DFT results

* TaRh$_3$ (space group P6$_3$/mmc): DFT (r2SCAN) density of electronic states g(E) within roughly 0.2 eV on either side of the Fermi level 0.644 states/eV per atom
* ScAgGa (space group P-6m2), uniaxial strain ∥ [1-100]: +1.5%: DFT (r2SCAN) density of electronic states g(E) within roughly 0.2 eV on either side of the Fermi level 0.691 states/eV per atom, average electron speed at the Fermi level 4.358 10⁵ m/s, strain energy per atom 1.961 meV/atom, σ$_{uniaxial}$ (tensile > 0) 2.239 GPa